DFT results

## InGaZnO4 in a low-density amorphous state at 5.53 g/cm³, In atom (bonded to 5 O; 3.01 Å from the defect) at interstitial H (charge -1; as a hydroxyl; nearest metals In at 2.5 Å, In at 2.7 Å, Ga at 2.9 Å, In at 3.0 Å and Ga at 3.0 Å)
LAK on r2SCAN geometries results
remark: such values missed their lab check, which had only other elements; a learned potential made the glass; it may ionize in a larger cell; metals trap two of the electrons, and in HSE06 such forms are almost never as stable as charge +1
¹¹⁵In NQCC (C_Q): 180 MHz

## a-InZnO (In:Zn = 2:1), In atom (bonded to 5 O; 3.38 Å from the defect) at an O vacancy (charge +2; the missing O was bonded to 3 In and 1 Zn; nearest metals Zn at 1.9 Å, In at 2.1 Å, In at 2.4 Å, In at 2.9 Å and In at 3.3 Å)
LAK on r2SCAN geometries results
remark: such values missed their lab check, which had only other elements; a learned potential made the glass; includes a lasting rearrangement of the glass
¹¹⁵In NQCC (C_Q): -196 MHz